Simulation summary

According to r2SCAN+rVV10, one Y atom on free-standing pristine monolayer h-BN (where it lands) has an electrons lost by Y according to Bader charge analysis of 0.41 e, an atomic moment of yttrium by Hirshfeld analysis of 0.64 Bohr magnetons, a total spin moment of the cell of 1 Bohr magnetons, a shortest Y–N interatomic distance of 2.68 Å and a shortest Y–B interatomic distance of 2.73 Å.

According to r2SCAN, an O interstitial paired with an O interstitial in bixbyite Y₂O₃ (charge -2) has a Bader charge of one Y atom 0.8 Å from the defect center of 2.20 e, a Bader charge of one O atom 1.7 Å from the defect center of -0.78 e, a Bader charge of one O atom 1.9 Å from the defect center of -1.44 e, a Bader charge of one O atom 2.5 Å from the defect center of -1.44 e, a Bader charge on a single O atom at 2.8 Å from the defect centre, the lower of 2 distinct values there of -1.40 e and a Bader charge of one O atom 2.8 Å from the defect center (higher value of the 2 types at that distance) of -0.78 e.